With LAK on r2SCAN geometries, we obtain for an In atom (bonded to 6 O at 2.10 to 2.36 Å) (the lower in coupling of 2 such) in amorphous In-Ga oxide (In:Ga = 1:1) (defect-free, quenched sample 3) (remark: such values missed their lab check, which had only other elements; a learned potential made the glass) a ¹¹⁵In quadrupole coupling C_Q (eQV_zz/h) of 73 MHz.
Calculations on an In atom (bonded to 5 O at 2.05 to 2.24 Å) in amorphous In-Ga-Zn oxide (In:Ga:Zn = 2:2:1) (defect-free, quenched sample 2) with LAK on r2SCAN geometries (remark: such values missed their lab check, which had only other elements; a learned potential made the glass; the sign means little, as η is near 1) yield a ¹¹⁵In quadrupole coupling C_Q (eQV_zz/h) of -151 MHz.